DFT results

Compound, System, Theory, Remark, κ_lat(200 K) [W/(m K)], κ_lat(400 K) [W/(m K)], κ_lat(600 K) [W/(m K)]
diamond cubic silicon, "Al at an interstitial site, charge +2, 1 unpaired electron, no free-carrier scattering, 1e20 defects/cm³", r²SCAN + T-matrix and Boltzmann transport, this method missed its lab check on dopants that give free carriers; leaves out scattering by the defect's spin or reorientation, 176, 81.4, 54.1
bixbyite indium oxide, "Fe incorporated on the In sublattice, S6-symmetric In site, charge +1, 4 unpaired electrons, no free-carrier scattering, 1e20 defects/cm³", r²SCAN + T-matrix and Boltzmann transport, this method missed its lab check on dopants that give free carriers; the defect's scattering is probably a little low; leaves out scattering by the defect's spin or reorientation; the change in the bonds probably reaches beyond the atoms calculated, 19.6, 8.95, 6.05